Calculated properties

Compound & Symmetry & System & Theory & Remark & E$_{vac}$ − E$_{HOMO}$ [eV] \\
\hline
HfS2 & P-3m1 & (0001) surface, 1T polytype, 17.6 Å slab, relaxed in the 1×1 cell, cut between atomic planes 3.00 Å apart, with S outermost on both sides & r²SCAN+rVV10 & may be a surface state & 6.70 \\